Computed values

tetragonal polymorph of HfO2 (P42/nmc) with 3.12% of its cation sites taken by Al and 3.12% by P, stress-free, one quasi-random Hf30AlPO64 cell
functional: r2SCAN+rVV10
remark: not checked against measurements; the tetragonal cell is distorted, and is tetragonal only on average
shortest edge of the pseudocubic cell: 5.040 Å
middle edge of the pseudocubic cell: 5.041 Å
longest edge of the pseudocubic cell: 5.176 Å